r2SCAN predicts that hexagonal P1 Ru1 Ti1 in P-62m, No. 189 has a principal EFG component V_zz at the Ti site of -2.17 ×10²¹ V/m², an EFG asymmetry parameter η at the Ti site of 0.53, a modulus of the titanium nuclear quadrupole coupling e²Qq/h of 13.0 MHz, a highest-frequency Ti NQR line of 2.70 MHz, a principal EFG component V_zz at the Ru site of -2.72 ×10²¹ V/m² and an EFG asymmetry parameter η at the Ru site of 0.69.